[SCAN] orthorhombic SnHf₃O₈ in No. 25: hole mass (harmonic mean over directions) = 1.449 m_e
[PBEsol+D3(BJ)] 2H beta-GaSe, -1.2% biaxial strain parallel to (0001): hole mass (harmonic mean over directions) = 0.230 m_e; vs expt.: unstrained GaSe (hexagonal, P63/mmc): hole mass = 0.2 m_e (along c)
[DFT-PBE] trigonal ZnTe in No. 156: hole mass (harmonic mean over directions) = 0.189 m_e; vs expt.: ZnTe (zincblende, F-43m): hole mass = 0.68 m_e (300 K)
[DFT-PBEsol] hexagonal SrKCO₃F in No. 187, uniaxial strain ∥ [0001]: +3% (remark: doubtful): hole mass (harmonic mean over directions) = 1.762 m_e